Computed values

r2SCAN+rVV10 gives a Na monomer on Rh(111) (remark: this method missed its lab check on metal adatoms; the slab's magnetism may be an artefact) an E_ads (vs. isolated atom, negative = bound) of -2.611 eV.
PBEsol gives a single Pt adatom on Pd(100) (remark: the same calculation in r2SCAN+rVV10 missed its lab check on metal adatoms) an E_ads (vs. isolated atom, negative = bound) of -5.353 eV.
RPBE gives a F monomer on bare RuAl(110) (remark: not checked against measurements) an E_ads (vs. isolated atom, negative = bound) of -4.184 eV.
HSE06+D3(BJ)//r2SCAN+rVV10 predicts that the Sn monomer on monolayer WSe2 (remark: the same calculation in r2SCAN+rVV10 missed its lab check on metal adatoms) has an E_ads (vs. isolated atom, negative = bound) of -1.204 eV.